Computed values

transition-state theory on rev-vdW-DF2//r2SCAN+rVV10 gives HfCl4 adsorbed on a full inhibitor layer of 2,2,6,6-tetramethyl-3,5-heptanedione (enol) (bound by Hthd + OH* → C11H19O2* + H2O; 1.7 per nm²) on a-HfO2 with a surface OH coverage of 6.7 per nm² (cell footprint 1.19 nm², gas pressure set to 10 Pa) (remark: not checked against measurements; one patch of a glass that a learned potential made; with estimated vibrations) a lg θ_eq for molecular adsorption at 250 °C, with no reactions considered of -10.1.

ωB97M-V/SMD//B3LYP-D4 gives the aqueous cleavage of the Si-O bond of SiF3-OPO(OH)2 (a cluster model of phosphosilicate glass) by F⁻ (3 further explicit waters, etchant at 1 mol/L, associative path) (remark: this method missed its lab check) an electronic energy of the fourth transition state relative to the separated reactants (Si-O breaks and 2 H transfers) of -135.1 kJ/mol and an electronic energy of the product complex relative to the isolated reactants of -162.4 kJ/mol.

r2SCAN on r2SCAN+rVV10 geometries predicts that a C atom (bonded to 2 H and O, and to Rh of the surface) of intact adsorbed HCHO on bare Rh(111) (coverage 1.01 per nm²) has a ground-state QTAIM charge of C of 0.41 e, a Bader charge on core-ionised C, counting the hole's positive charge of -0.50 e and a ΔN_Bader of the adsorbate (core-hole state minus ground state, overestimates charge transfer) of 0.84.

HSE06 on r2SCAN geometries gives a Zn atom (bonded to 4 O; 3.28 Å from the defect) at an O vacancy holding one H (charge -1; as H on metal; the missing O was bonded to 2 Ga and 2 Zn; nearest metals Ga at 1.3 Å, Zn at 1.8 Å, Zn at 2.0 Å, Zn at 3.1 Å and Ga at 3.6 Å) in a-In–Ga–Zn–O with cation ratio In:Ga:Zn = 1:3:6 (remark: such values missed their lab check; a learned potential made the glass; metals trap two of the electrons, and in HSE06 such forms are almost never as stable as charge +1; includes a lasting rearrangement of the glass) a zinc-67 quadrupolar coupling C_Q of 10.7 MHz.

ωB97M-V//ωB97X-D3(BJ) predicts that gaseous GeH3(NHMe) (name: (methylamino)germane) has a nitrogen 2p content of the orbital vacated by vertical electron removal of 75 %, a hydrogen 1s content of the orbital vacated by vertical electron removal of 18 % and a √⟨r²⟩ of the orbital emptied upon vertical ionization of 1.5 Å.

transition-state theory on RPBE//r2SCAN+rVV10 gives the etch step (*O)2SiF2 + H2O(g) → (*O)SiF2(OH) + *OH (H2O breaking the Si-O back bond) on amorphous SiO2 with 4.1 F per nm² (at the Si that starts bonded to F at 1.56, F at 1.58, O at 1.60 and O at 1.61 Å, whose 1.61 Å bond breaks, 1.45 nm² cell) (remark: r2SCAN+rVV10 missed its lab check on barriers; one patch of a glass that a learned potential made; one site of one small amorphous model; the surface is metastable, as it has a lower form) a log10 of the reaction rate per free site in s⁻¹ from the gas phase at 1 Torr and 25 °C of -17.6, a log10 of the reaction rate per free site in s⁻¹ from the gas phase at 1 Torr and 250 °C of -9.1 and a log10 of the reaction rate per free site in s⁻¹ from the gas phase at 1 Torr and 600 °C of -4.4.

rev-vdW-DF2 predicts that solid Ga(PMe3)Cl3 (molecular crystal, space group P21/m, Z = 2 in the primitive cell, hypothetical structure based on the Al analogue) (remark: this method missed its lab check on differences between like compounds; melting and decomposition are ignored; this method overstates metal-organics' vapor pressures, on average over tenfold; this functional's sublimation energies depend on the pseudopotentials) has a log10(p_vap/Pa) at 25 °C of -4.4, a log10(p_vap/Pa) at 125 °C of 0.6, a log10(p_vap/Pa) at 175 °C of 2.3, a log10(p_vap/Pa) at 225 °C of 3.6 and an equilibrium sublimation temperature at p = 1 Torr of 442 K.

transition-state theory on r2SCAN+rVV10 (no better than guessing on published processes) predicts that the initial uptake of bis(tert-butylimido)bis(dimethylamido)molybdenum after the inhibitor (dimethylamino)trimethylsilane (100 Pa; a full layer wherever it stays) on clean W(110) vs. a-Si3N4 bearing 4.3 NH2/nm² and 4.3 NH/nm² (gas-phase precursor at a pressure of 10 Pa) (remark: this method missed its lab check on sticking probabilities; first steps on ideal surfaces, not a film's selectivity; one patch of a glass that a learned potential made; the limits are for a further step that takes 1 s or no time; the slab has a lower form; this approach missed its lab check on selectivity; uptake on W(110) may be too low) has a lower limit of log10 r_uptake(W(110)) − log10 r_uptake(Si3N4) at 350 °C of -17.9 and an upper limit of log10 of the uptake rate on W(110) over that on Si3N4 at 350 °C of -16.3.